Calculated properties

1. rhombohedral In2S3 (indium sulfide) (space group R-3c, no. 167), (0001) face, outermost layer In, subsurface 3 S, from the bulk band edges: HSE06 CBM depth below vacuum 5.85 eV
2. rock-salt potassium hydride(110) surface, outermost layer half a plane of KH, subsurface KH, from the bulk band edges: r²SCAN CBM depth below vacuum 0.25 eV
3. monoclinic Cs2U2O7 (cesium diuranate) (space group C2/m, no. 12), (20-1) face, outermost layer O, subsurface O and U, from the bulk band edges: HSE06 CBM depth below vacuum 2.19 eV
4. monoclinic ZnFe2Se4O12(010) surface (space group Pc, no. 7), outermost layer 2 O, subsurface Se, from the bulk band edges: HSE06 CBM depth below vacuum 4.69 eV
5. orthorhombic C8H12CoN2O4S(100) surface (space group Pmc2_1, no. 26), outermost layer H, subsurface N, from the bulk band edges: HSE06 CBM depth below vacuum 2.15 eV
6. tetragonal Co2Sr5N4(001) surface (space group P4/ncc, no. 130), outermost layer 4 Sr, subsurface 4 N, from the bulk band edges: r²SCAN (remark: The ionisation energy lies outside the usual range, so it may be wrong) CBM depth below vacuum 1.13 eV
7. tetragonal Sc2Sr3O6(103) surface (space group I4/mmm, no. 139), outermost layer Sr, subsurface 2 O, from the bulk band edges: r²SCAN CBM depth below vacuum 0.44 eV
8. monoclinic TaLi5O5(001) surface (space group C2/m, no. 12), outermost layer half a plane of Li, subsurface Li and O, from the bulk band edges: HSE06 CBM depth below vacuum -0.19 eV
9. orthorhombic BeMgO2(100) surface (space group Pna2_1, no. 33), outermost layer MgO, subsurface Be, from the bulk band edges: HSE06 CBM depth below vacuum 0.26 eV
10. monoclinic Ca2Sb2S5(10-1) surface (space group P2_1/c, no. 14), outermost layer Sb2S, subsurface S, from the bulk band edges: HSE06 CBM depth below vacuum 3.55 eV
11. PdF2 (space group Pa-3), (111) surface, ending in 3 F over F, from the bulk band edges: r²SCAN CBM depth below vacuum 5.55 eV
12. tetragonal CuEuTeF(102) surface (space group P4/nmm, no. 129), outermost layer CuF, subsurface Te, from the bulk band edges: HSE06 CBM depth below vacuum 2.00 eV
13. monoclinic Sn5Ti3S12(001) surface (space group Pm, no. 6), outermost layer S, subsurface Sn and S, from the bulk band edges: r2SCAN+rVV10 CBM depth below vacuum 4.69 eV
14. K2PO3F (space group Pnma), (101) surface, ending in 2 O over K, from the bulk band edges: HSE06 CBM depth below vacuum 0.31 eV
15. cubic ZnCu2O4(311) surface (space group Fd-3m, no. 227), outermost layer Cu, subsurface 3 O, from the bulk band edges: r²SCAN CBM depth below vacuum 5.95 eV
16. rhombohedral PtSe2 (platinum diselenide) (space group R-3m, no. 166), (0001) face, outermost layer Se, subsurface Pt, from the bulk band edges: r2SCAN+rVV10 CBM depth below vacuum 4.86 eV
17. chalcopyrite zinc silicon nitride(101) surface, outermost layer half a plane of N, subsurface Zn, from the bulk band edges: HSE06 CBM depth below vacuum 2.18 eV
18. double perovskite bismuth nickel manganese oxide(10-1) surface (space group P2_1/c, no. 14), outermost layer half a plane of O, subsurface half a plane of O, O, Bi2NiMn, O, 2 O, 2 O and O, from the bulk band edges: r2SCAN+U CBM depth below vacuum 4.18 eV
19. tetragonal MgCu2GeSe4(001) surface (space group I-42m, no. 121), outermost layer half a plane of Cu, subsurface 2 Se, from the bulk band edges: HSE06 CBM depth below vacuum 4.15 eV
20. orthorhombic Sc2SeS2(103) surface (space group Immm, no. 71), outermost layer S, subsurface Sc2Se, from the bulk band edges: HSE06 CBM depth below vacuum 3.98 eV
21. SrLaO2(O2) (space group Cm), (110) surface, ending in La over O, from the bulk band edges: HSE06 CBM depth below vacuum 1.59 eV
22. monoclinic InFe4BaO7(001) surface (space group P2_1, no. 4), outermost layer O, subsurface Fe, O and Fe, from the bulk band edges: r2SCAN+U CBM depth below vacuum 3.97 eV
23. tetragonal Mg2CoH5 (magnesium cobalt hydride) (space group P4/nmm, no. 129), (201) face, outermost layer 2 H (out of CoH4), subsurface half a plane of Mg, CoH2 (out of CoH4) and Mg2H2, from the bulk band edges: r²SCAN CBM depth below vacuum 3.17 eV
24. tetragonal SnMgAg2S4(112) surface (space group I-4, no. 82), outermost layer half a plane of S, subsurface 2 S and Ag2MgSn, from the bulk band edges: r²SCAN CBM depth below vacuum 5.21 eV